formula; system; theory; remark; result
the reaction Ru(dmpd)2* → Ru(dmpd)* + dmpd* on Ru(0001) precovered with 5.0 O per nm²; 1.59 nm² cell, dmpd: 2,4-dimethylpentadienyl; harmonic transition-state theory on RPBE//rev-vdW-DF2; "DFT didn't follow the whole path; may be too fast, as any rise to the separated fragments isn't counted; the reactant is unbound in this method, so this means little"; "log10 k_f(200 °C) in s⁻¹ 2.7; log10 k_f(300 °C) in s⁻¹ 4.4; log10 k_f(400 °C) in s⁻¹ 5.6"
surface step CHCCHCHCHCCH* + O* → CHCCHCHCHCC* + OH* on the (100) face of rhodium; -; harmonic transition-state theory on optB88-vdW//rev-vdW-DF2; the same calculation in rev-vdW-DF2 missed its lab check on barriers; "log10 of the site-normalized forward rate constant in s⁻¹ at unit coverages, 200 °C -0.6; log10 of the site-normalized forward rate constant in s⁻¹ at unit coverages, 300 °C 1.8; log10 of the site-normalized forward rate constant in s⁻¹ at unit coverages, 400 °C 3.4; log10 of the reverse rate constant in s⁻¹ at 300 °C, per site at unit coverages 3.9"